* Cs$_2$KInI$_6$ (Fm$\bar{3}$m, #225), biaxial ε$_∥$ = +1.2%, (001) plane: PBEsol strain energy 1.093 meV/atom, average in-plane normal stress (+ tensile, − compressive) 0.339 GPa
* Ga$_3$NPAs (P3m1, #156): r2SCAN N(E) within ~0.2 eV of E$_F$ 0.077 states/eV per atom